First-principles data

Within r²SCAN+D3(BJ)-ATM, cubic PdRb$_2$H$_6$ (space group Fm$\bar{3}$m) (remark: without LO-TO splitting) is found to have a highest Γ-point phonon frequency of 1971 1/cm. rhombohedral ordered Ge$_{0.7}$Si$_{0.3}$ (space group R3m) (under biaxial strain of +0.8% in the (11$\bar{2}$0) plane) was studied in DFT (r2SCAN) (remark: without LO-TO splitting), where its highest Γ-point phonon frequency equals 464 1/cm. In3Al2PSb4 (space group R3m) was studied in DFT (r2SCAN) (remark: without LO-TO splitting), where its highest Γ-point phonon frequency equals 415 1/cm. Ga4SnSb2Se (space group I-42m) was studied in DFT (r2SCAN) (remark: without LO-TO splitting), where its highest Γ-point phonon frequency equals 234 1/cm. Within DFT (r2SCAN), rhombohedral MoY$_6$O$_{12}$ (space group R$\bar{3}$) (applied [11$\bar{2}$0]–[1$\bar{1}$00] shear of +1.5%) (remark: without LO-TO splitting) is found to have a highest Γ-point phonon frequency of 761 1/cm. SrMn2Sb2 (space group P-3m1) (-1% biaxial strain in the (0001) plane) was studied in DFT (PBEsol) (remark: not the ground state; without LO-TO splitting), where its highest Γ-point phonon frequency equals 242 1/cm. Within hybrid DFT (HSE06), cubic Cr$_4$TaTi (space group F$\bar{4}$3m) (remark: without LO-TO splitting) is found to have a highest Γ-point phonon frequency of 424 1/cm. Within DFT (PBEsol), tetragonal Pd$_3$Co (space group P4/mmm) (under biaxial strain of -1% in the (001) plane) (remark: without LO-TO splitting) is found to have a highest Γ-point phonon frequency of 256 1/cm. trigonal ordered Sn$_{0.25}$Si$_{0.25}$Ge$_{0.5}$ (space group P3m1) (+4.5% strain along [1$\bar{1}$00], no Poisson relaxation) was studied in DFT (r2SCAN) (remark: without LO-TO splitting), where its highest Γ-point phonon frequency equals 375 1/cm. Within DFT (LDA), cubic BiRuNb (space group F$\bar{4}$3m) (remark: without LO-TO splitting) is found to have a highest Γ-point phonon frequency of 217 1/cm. BaZnTe2O7 (space group Ama2, No. 40) (-2% biaxial strain in the (001) plane) was studied in DFT (r2SCAN) (remark: without LO-TO splitting), where its highest Γ-point phonon frequency equals 808 1/cm. Within DFT (PBEsol), tetragonal Au$_2$V$_3$ (space group I4/mmm) (remark: without LO-TO splitting) is found to have a highest Γ-point phonon frequency of 319 1/cm. SrPbSn2O6 (space group R3) was studied in DFT (PBEsol) (remark: without LO-TO splitting), where its highest Γ-point phonon frequency equals 585 1/cm. Pb4SSeTe2 (space group R3m) (at 3 GPa) was studied in DFT (PBEsol) (remark: without LO-TO splitting), where its highest Γ-point phonon frequency equals 202 1/cm. hexagonal CdSrOSe (space group P6$_3$mc) was studied in DFT (r2SCAN) (remark: without LO-TO splitting), where its highest Γ-point phonon frequency equals 528 1/cm. stannite-type copper cadmium tin sulfide was studied in DFT (r2SCAN) (remark: without LO-TO splitting), where its highest Γ-point phonon frequency equals 346 1/cm. trigonal CaSrNI (space group P$\bar{3}$m1) was studied in vdW-DF-cx (remark: without LO-TO splitting), where its highest Γ-point phonon frequency equals 447 1/cm. Within hybrid DFT (HSE06), CoNi2Cd3 (space group P4/mmm) (remark: without LO-TO splitting) is found to have a highest Γ-point phonon frequency of 208 1/cm. AlPO4 (space group P21) (-1.2% biaxial strain in the (001) plane) was studied in PET-OMat-S (machine-learned potential) (remark: without LO-TO splitting), where its highest Γ-point phonon frequency equals 1230 1/cm. La2Co4Sb3As (space group Amm2) was studied in MACE-MPA-0 (machine-learned potential) (remark: without LO-TO splitting), where its highest Γ-point phonon frequency equals 252 1/cm. Within r²SCAN+D3(BJ), orthorhombic H$_5$NBr$_2$ (space group Imm2) (under an applied pressure of 4 GPa) (remark: without LO-TO splitting) is found to have a highest Γ-point phonon frequency of 3257 1/cm. monoclinic GaBiO$_3$ (space group Cm) (under an applied pressure of 12 GPa) was studied in DFT (r2SCAN) (remark: without LO-TO splitting), where its highest Γ-point phonon frequency equals 704 1/cm. orthorhombic CuIrHf (space group Cmcm) (under biaxial strain of -1.5% in the (010) plane) was studied in DFT (r2SCAN) (remark: without LO-TO splitting), where its highest Γ-point phonon frequency equals 249 1/cm. Within DFT (PBEsol), monoclinic TiAg$_4$Te$_3$S (space group Cm) (remark: without LO-TO splitting) is found to have a highest Γ-point phonon frequency of 366 1/cm.